Simulation summary

## CsOH [Pnma], hole-type charge carriers
r²SCAN+SOC results
Seebeck coefficient α for a doping density of 1e+18/cm³ at 900 K: 907 uV/K
Seebeck coefficient α for a doping density of 1e+19/cm³ at 900 K: 709 uV/K
Seebeck coefficient α for a doping density of 1e+20/cm³ at 900 K: 510 uV/K
Seebeck coefficient α for a doping density of 1e+21/cm³ at 900 K: 311 uV/K

## In2GeS [I-42d], electrons
r²SCAN+SOC results
remark: The undoped crystal's own electrons and holes change the coefficient by 10 μV/K or more up to 10¹⁸ per cm³ at 600 K and up to 10¹⁸ at 900 K, and the second set's often at heavier doping and lower temperature too. Those values hang on the gap, and on giving electrons and holes the same relaxation time. r2SCAN usually makes a gap too narrow. HSE06 gives these bands a gap of 0.70 eV
Seebeck coefficient α for a doping density of 1e+18/cm³ at 900 K: -156 uV/K
Seebeck coefficient α for a doping density of 1e+19/cm³ at 900 K: -116 uV/K